With r²SCAN+rVV10, we obtain for P4/mmm TaRu(110) on Cmcm ZrSi(111) a work of interfacial separation of 3.92 J/m^2, a minimum distance across the interface d_min of 2.55 Å and a contact potential difference Φ(film) − Φ(substrate) of 0.46 eV. With DFT-r2SCAN, we obtain for the YSe/4H-SiC(000-1) interface an interface energy of 1.76 J/m^2. With r²SCAN+rVV10 with HSE06 band edges, we obtain for Pna21 BeSiN2(010) on P3221 CaIr2P2(10-10) a barrier height for holes going from the film to the substrate of -2.08 eV and a barrier height for electrons going from the substrate to the film of 3.75 eV. With DFT-r2SCAN, we obtain for the ScPd/SiGe(110) interface an interface energy of 0.24 J/m^2. Calculations on amorphous Al2O3 covered by crystalline NbTaN2, with 7 interfacial O atoms per nm² with DFT-r2SCAN (remark: a learned potential made the glass) yield a work function of the metal surface exposed by separating the interface of 6.341 eV. With r²SCAN+rVV10, we obtain for P6/mmm NbAu2(10-11) on Pna21 ZnGeN2(120) (remark: this method failed a lab check: work of separation) a work of interfacial separation of 2.44 J/m^2. With r²SCAN with HSE06 band edges, we obtain for Cu on amorphous HfO2 (remark: a learned potential made the glass; doubtful) a hole injection barrier of 3.816 eV. Calculations on I-42d CdSnP2(100) grown on P-4m2 InGaP2(001) [zincblende (100)], lattice match 4 with r²SCAN+rVV10 with dielectric-dependent hybrid r²SCAN band edges (remark: not checked against measurements) yield a barrier height for holes going from the film to the substrate of 0.04 eV and a barrier height for electrons going from the substrate to the film of -0.57 eV. Calculations on the I4/mmm Y2BiO2(103)/R-3m Ba3Nb2O8(01-12) interface with r²SCAN+rVV10 with HSE06 band edges (remark: this method failed a lab check: a barrier's change between two metals on one substrate) yield an electron injection barrier of 1.91 eV and a hole injection barrier of 4.28 eV. Calculations on the ScCo/O-terminated diamond(100) interface with r²SCAN with HSE06 band edges (remark: this method failed its lab check) yield an electron injection barrier of 3.70 eV and a hole injection barrier of 1.60 eV. Calculations on P6/mmm YSi2(10-11) on a P4_2/mnm SnO2(100) substrate with r²SCAN+rVV10 yield a minimum distance across the interface d_min of 1.65 Å and an interface dipole Δ of -1.91 eV. Calculations on amorphous ZrO2 covered by crystalline W3Ir, with 4.5 interfacial O atoms per nm² with r²SCAN with HSE06 band edges (remark: a learned potential made the glass; doubtful) yield a hole injection barrier of 3.316 eV.